Simulation summary

When CH3CHCC(ads) → CH3CCC(ads) + H(ads) on CoSi2(110) with mixed Co/Si termination is calculated with rev-vdW-DF2 (remark: not checked against measurements), the reaction energy with each species adsorbed separately is 0.00 eV.
We ran transition-state theory on rev-vdW-DF2 with r2SCAN+rVV10's prefactor on an adsorbed Na monomer on fully Cl-capped Si(111) (one Cl per topmost Si) (remark: the same calculation in r2SCAN+rVV10 missed its lab check on barriers) and found that its rate constant k_hop(25 °C) per path, easiest direction is 1.1e+10 s⁻¹, its rate constant k_hop(100 °C) per path, easiest direction is 3.6e+10 s⁻¹ and its rate constant k_hop(250 °C) per path, easiest direction is 1.4e+11 s⁻¹.
We ran optB86b-vdW on a bilayer of PtSSe (Se-Pt-S from the bottom) on SnS2 in AbC BaC stacking (stacking written from the bottom layer up, anion sites capitalized, lattice mismatch fully accommodated by strain) (remark: not checked against measurements) and found that its potential step (top vacuum minus bottom vacuum) is -837.2 mV, its in-plane rigid-layer mode frequency is 15.8 cm^-1 and its interlayer breathing mode frequency in the rigid-layer approximation is 27.2 cm^-1.
We ran BEEF-vdW on rev-vdW-DF2 geometries on an ordered monolayer of the amine C6H7N (R-NH2 → RNH2*, R = phenyl) on bare Ni(111) (3.85 molecules per nm², 2 per cell) (remark: this kind of calculation missed its lab check; such changes were mostly too negative) and found that its work function shift ΔΦ on coating is -2.11 eV.
When a Ga atom (bonded to 4 O; 3.18 Å from the defect) at interstitial H (charge +1; as a hydroxyl; nearest metals Ga at 2.5 Å, In at 2.9 Å, In at 2.9 Å, Ga at 3.0 Å and Ga at 3.2 Å) in amorphous In-Ga oxide (In:Ga = 1:2) is calculated with DFT (r2SCAN) (remark: such values missed their lab check; a learned potential made the glass; the structure isn't a minimum in HSE06; the sign means little, as η is near 1), the ⁷¹Ga QCC (C_Q) is 17.4 MHz and the η (EFG) is 0.91.
When Si vacancy (V_Si) diffusion in ZrSi2 (Cmcm) (self diffusion, a, b, c ordered c < a < b) is calculated with DFT (r2SCAN) (remark: not checked against measurements; activation energies built on it missed their lab check), the migration energy along [001] is 1.35 eV and the E_m (3D), upper bound is 1.58 eV.
We ran DFT (PBEsol) on 4-atom niobium cluster on the (111) surface of silver (lowest total energy among the structures sampled, no cluster-surface reaction) (remark: the same calculation in r2SCAN+rVV10 missed its lab check; the program warned about an electronic state) and found that its mean adsorption energy per atom relative to free atoms (positive = exothermic) is 5.66 eV.
We ran r2SCAN ΔSCF on r2SCAN+rVV10 geometries on an F atom (bonded to Hf of the surface) of reacted F2 (split into 2 × F (on Hf)) on hydroxylated monoclinic HfO2(-111), with 2.3 terminal OH, 2.3 bridging OH and 2.3 H2O per nm² (coverage 0.76 per nm²) (remark: its lab check passed, but had no case like this; other products may be lower) and found that its BE(F 1s) relative to E_vac of the surface prior to adsorption (single-line experimental calibration) is 688.41 eV.
When the elementary step CH3CH(CH3)OH* → CH3C(CH3)OH* + H* over Ru(0001) in the presence of 1.3 adsorbed PhEt molecules per nm² (1.59 nm² cell, PhEt: ethylbenzene) is calculated with rev-vdW-DF2, the C-H bond length in the transition state (breaking bond) is 1.47 Å, the abs(ν_imag) at the TS, rigid slab is 823 cm^-1, the net QTAIM charge on the adsorbate in the transition state is -0.14 e and the zero-point energy correction to the forward activation energy is -0.17 eV.
We ran r2SCAN+rVV10 on rev-vdW-DF2 geometries on an ordered monolayer of the carboxylic acid C12H24O2 (R-COOH → RCOO* + ½ H2, R = undecyl) on bare RuAl(110) (3.19 molecules per nm², 2 per cell) (remark: this kind of calculation missed its lab check; r2SCAN+rVV10's magnetism here may be an artefact; such changes were mostly too negative) and found that its work function shift ΔΦ on coating is -1.22 eV.
We ran PBEsol on rescaled r2SCAN geometries on a freestanding 0.71 nm thick membrane with (111) surface orientation, made of ScAl3 (Pm-3m) (3-monolayer film, J ∥ [10-1], 300 K) (remark: not checked against measurements; very sensitive to the Fermi level) and found that its ballistic conductance divided by width (G_b/W) is 2.53 G₀/nm, its ballistic conductance per unit area is 0.278 ×10¹⁵ S/m², its ballistic conductance per area normalized to the bulk value is 0.482 and its bulk-normalized conductivity (CRTA, same τ as bulk) is 0.176.
When an F atom (in F6W; bonded to W; one of 2 alike) of reacted WF6 (split into F5W (on O and Zn) and F (on Zn)) on fluorinated wurtzite ZnO(10-10) with 11.9 F per nm² (coverage = 0.75/nm2) is calculated with HSE06 ΔSCF on r2SCAN+rVV10 geometries (remark: not checked against measurements; the surface is metastable, as it has a lower form; other products may be lower; less sure, as electrons probably drifted into a level that the hole pulls down), the E_B(F 1s) − E_B(F 1s, F bonded to W in WF6 gas) is -1.19 eV.
We ran DD-PBE0 on HSE06 geometries on the N_O-N_O complex in monoclinic ZrO2 (P21/c) (charge +3, spin 1/2, on the O site with 3 Zr at a mean 2.09 Å and the O site with 3 Zr at a mean 2.09 Å, about C1 symmetry, nucleus: O with 4 Zr at 2.10 to 2.39 Å, 2.72 Å from the atom with the most spin) and found that its ¹⁷O isotropic hyperfine coupling constant is -3.52 MHz, its ¹⁷O anisotropic hfi parameter (A∥ − a)/2 is -1.45 MHz, its electric quadrupole interaction constant eQV_zz/h of O-17 is 0.65 MHz and its Voronoi atomic spin population ρ is 0.009 electrons.
We ran DFT (r2SCAN) on an O atom (neighbours Ga at 1.87 Å (which has 5 O), In at 2.04 Å (4 O), In at 2.07 Å (6 O); 2.73 Å from the defect) at interstitial H (charge -1; as H on metal; nearest metals Ga at 1.6 Å, In at 2.0 Å, In at 3.3 Å, Ga at 3.4 Å and Ga at 3.5 Å) in amorphous In-Ga oxide (In:Ga = 1:5) (remark: such values missed their lab check; a learned potential made the glass; usually not the lowest form at this charge) and found that its ¹⁷O C_Q is 6.14 MHz and its η (EFG) is 0.28.
When randomly distributed substitutional Al on Pt sites in Al2Pt (Fm-3m) (Pt-site fraction 17%, overall site fraction 5.8/100) is calculated with DFT (PBEsol), the electronic density of states at the Fermi energy, N(E_F) is 0.37 states/(eV atom).
When Co_Hf in ordered Hf0.5Zr0.5O2 (Pc) (polar o-phase, (001) planes stacked Hf/Zr/Hf/Zr, q = -2, spin state S = 3/2, local symmetry ~C1) is calculated with hybrid DFT (HSE06), the integrated spin density summed over all Co sites is 2.77 electrons, the integrated spin density summed over all Hf sites is 0.01 electrons, the integrated spin density summed over all O sites is 0.21 electrons and the integrated spin density summed over all Zr sites is 0.01 electrons.